Simulation summary

1. TiNbO₄ [C2/m]: r2SCAN+U vibrational Helmholtz free energy at 50 K 69 meV atom⁻¹, vibrational Helmholtz free energy at 100 K 68 meV atom⁻¹, vibrational Helmholtz free energy at 200 K 60 meV atom⁻¹, vibrational Helmholtz free energy at 298 K 45 meV atom⁻¹, vibrational Helmholtz free energy at 600 K -36 meV atom⁻¹, vibrational Helmholtz free energy at 1000 K -198 meV atom⁻¹
2. calcium zinc oxysulfide (CaZnOS) [Cmc2₁]: r²SCAN vibrational Helmholtz free energy at 50 K 47 meV atom⁻¹, vibrational Helmholtz free energy at 100 K 45 meV atom⁻¹, vibrational Helmholtz free energy at 200 K 32 meV atom⁻¹, vibrational Helmholtz free energy at 298 K 10 meV atom⁻¹, vibrational Helmholtz free energy at 600 K -97 meV atom⁻¹, vibrational Helmholtz free energy at 1000 K -298 meV atom⁻¹
3. AgMg₂AlTe₄ [I4̄2m]: r2SCAN+rVV10 vibrational Helmholtz free energy at 50 K 27 meV atom⁻¹, vibrational Helmholtz free energy at 100 K 20 meV atom⁻¹, vibrational Helmholtz free energy at 200 K -5 meV atom⁻¹, vibrational Helmholtz free energy at 298 K -41 meV atom⁻¹, vibrational Helmholtz free energy at 600 K -195 meV atom⁻¹, vibrational Helmholtz free energy at 1000 K -458 meV atom⁻¹
4. Sr₂MnS₃ [Pnma]: r²SCAN vibrational Helmholtz free energy at 50 K 32 meV atom⁻¹, vibrational Helmholtz free energy at 100 K 28 meV atom⁻¹, vibrational Helmholtz free energy at 200 K 9 meV atom⁻¹, vibrational Helmholtz free energy at 298 K -20 meV atom⁻¹, vibrational Helmholtz free energy at 600 K -152 meV atom⁻¹, vibrational Helmholtz free energy at 1000 K -388 meV atom⁻¹
5. Y3TaO7 [P-1]: r²SCAN vibrational Helmholtz free energy at 50 K 62 meV atom⁻¹, vibrational Helmholtz free energy at 100 K 61 meV atom⁻¹, vibrational Helmholtz free energy at 200 K 51 meV atom⁻¹, vibrational Helmholtz free energy at 298 K 34 meV atom⁻¹, vibrational Helmholtz free energy at 600 K -56 meV atom⁻¹, vibrational Helmholtz free energy at 1000 K -232 meV atom⁻¹
6. ZnInPS [R3m]: r²SCAN vibrational Helmholtz free energy at 50 K 37 meV atom⁻¹, vibrational Helmholtz free energy at 100 K 33 meV atom⁻¹, vibrational Helmholtz free energy at 200 K 15 meV atom⁻¹, vibrational Helmholtz free energy at 298 K -13 meV atom⁻¹, vibrational Helmholtz free energy at 600 K -140 meV atom⁻¹, vibrational Helmholtz free energy at 1000 K -368 meV atom⁻¹
7. ZnInAlTe₂Se₂ [P1]: r2SCAN+rVV10 vibrational Helmholtz free energy at 50 K 27 meV atom⁻¹, vibrational Helmholtz free energy at 100 K 21 meV atom⁻¹, vibrational Helmholtz free energy at 200 K -2 meV atom⁻¹, vibrational Helmholtz free energy at 298 K -37 meV atom⁻¹, vibrational Helmholtz free energy at 600 K -187 meV atom⁻¹, vibrational Helmholtz free energy at 1000 K -444 meV atom⁻¹
8. HfAuGa [F4̄3m]: r²SCAN vibrational Helmholtz free energy at 50 K 25 meV atom⁻¹, vibrational Helmholtz free energy at 100 K 20 meV atom⁻¹, vibrational Helmholtz free energy at 200 K -2 meV atom⁻¹, vibrational Helmholtz free energy at 298 K -36 meV atom⁻¹, vibrational Helmholtz free energy at 600 K -183 meV atom⁻¹, vibrational Helmholtz free energy at 1000 K -437 meV atom⁻¹
9. K2ZrGe2O7 [C2/c]: r²SCAN vibrational Helmholtz free energy at 50 K 64 meV atom⁻¹, vibrational Helmholtz free energy at 100 K 62 meV atom⁻¹, vibrational Helmholtz free energy at 200 K 51 meV atom⁻¹, vibrational Helmholtz free energy at 298 K 31 meV atom⁻¹, vibrational Helmholtz free energy at 600 K -65 meV atom⁻¹, vibrational Helmholtz free energy at 1000 K -247 meV atom⁻¹
10. HgSnSe [P3m1]: r2SCAN+rVV10 vibrational Helmholtz free energy at 50 K 12 meV atom⁻¹, vibrational Helmholtz free energy at 100 K 1 meV atom⁻¹, vibrational Helmholtz free energy at 200 K -36 meV atom⁻¹, vibrational Helmholtz free energy at 298 K -85 meV atom⁻¹, vibrational Helmholtz free energy at 600 K -280 meV atom⁻¹, vibrational Helmholtz free energy at 1000 K -598 meV atom⁻¹
11. TlDySe₂ [R3̄m]: r2SCAN+rVV10 vibrational Helmholtz free energy at 50 K 17 meV atom⁻¹, vibrational Helmholtz free energy at 100 K 9 meV atom⁻¹, vibrational Helmholtz free energy at 200 K -22 meV atom⁻¹, vibrational Helmholtz free energy at 298 K -65 meV atom⁻¹, vibrational Helmholtz free energy at 600 K -240 meV atom⁻¹, vibrational Helmholtz free energy at 1000 K -533 meV atom⁻¹
12. Bi(SO₄)F [C2/m]: r²SCAN vibrational Helmholtz free energy at 50 K 78 meV atom⁻¹, vibrational Helmholtz free energy at 100 K 75 meV atom⁻¹, vibrational Helmholtz free energy at 200 K 61 meV atom⁻¹, vibrational Helmholtz free energy at 298 K 41 meV atom⁻¹, vibrational Helmholtz free energy at 600 K -56 meV atom⁻¹, vibrational Helmholtz free energy at 1000 K -237 meV atom⁻¹
13. Sn₃SbF₉ [Pbcm]: r²SCAN vibrational Helmholtz free energy at 50 K 37 meV atom⁻¹, vibrational Helmholtz free energy at 100 K 32 meV atom⁻¹, vibrational Helmholtz free energy at 200 K 12 meV atom⁻¹, vibrational Helmholtz free energy at 298 K -18 meV atom⁻¹, vibrational Helmholtz free energy at 600 K -152 meV atom⁻¹, vibrational Helmholtz free energy at 1000 K -388 meV atom⁻¹
14. CuCrSnS4 [Imma]: r²SCAN vibrational Helmholtz free energy at 50 K 41 meV atom⁻¹, vibrational Helmholtz free energy at 100 K 39 meV atom⁻¹, vibrational Helmholtz free energy at 200 K 25 meV atom⁻¹, vibrational Helmholtz free energy at 298 K 2 meV atom⁻¹, vibrational Helmholtz free energy at 600 K -112 meV atom⁻¹, vibrational Helmholtz free energy at 1000 K -321 meV atom⁻¹
15. Ba₂Cu₂Cd₂S₅ [C2/m]: r²SCAN vibrational Helmholtz free energy at 50 K 27 meV atom⁻¹, vibrational Helmholtz free energy at 100 K 22 meV atom⁻¹, vibrational Helmholtz free energy at 200 K -1 meV atom⁻¹, vibrational Helmholtz free energy at 298 K -36 meV atom⁻¹, vibrational Helmholtz free energy at 600 K -184 meV atom⁻¹, vibrational Helmholtz free energy at 1000 K -440 meV atom⁻¹
16. AuScS2 [R-3m]: r²SCAN vibrational Helmholtz free energy at 50 K 36 meV atom⁻¹, vibrational Helmholtz free energy at 100 K 31 meV atom⁻¹, vibrational Helmholtz free energy at 200 K 11 meV atom⁻¹, vibrational Helmholtz free energy at 298 K -19 meV atom⁻¹, vibrational Helmholtz free energy at 600 K -153 meV atom⁻¹, vibrational Helmholtz free energy at 1000 K -390 meV atom⁻¹